LaCeBr6 (P-6), substitutional S on the Br site (next to 8 Br, 1 Ce and 2 La), 16.7% S / PBEsol / computed gap between filled and empty levels: 0.153 eV
ordered HfS0.5Se0.5Te (Cm), substitutional Cl on the S site (site 2 of 2), 1 in 4 / optB88-vdW / density of states within about 0.4 eV of the Fermi level: 0.216 states/eV per atom
indium bismuthide (P4/nmm) / PET-OMat-S (machine-learned potential) / formation energy: 0.02 eV per atom
Tl3NbS2Se2 (Fmm2), neutral antisite S on the Tl sublattice (6-fold site), 32-atom cell / PBE / net spin moment of the cell: 0.979 μB / largest spin moment on one atom: 0.161 μB
ordered Sc0.5Al0.5N (I4_1/amd), (001) slab, 6.3 Å film / rev-vdW-DF2 (remark: doubtful: it includes the strain energy of another functional's geometry) / surface energy: 1.62 J/m²
rock-salt tin selenide, (110) slab, 18.9 Å film / PBE / work function: 4.11 eV [observed: SnSe (Pnma): work function 3.9 eV]
galena (lead sulfide), (110) slab, 8.5 Å film / HSE06 / electron affinity: 3.05 eV [observed: PbS (Fm-3m): electron affinity 4.6 eV (300 K)]
Si3CGe2 (I-4m2), neutral C vacancy, 30-atom cell, from the pure elements / PET-MAD-S 1.6 (machine-learned potential) / formation energy: 0.09 eV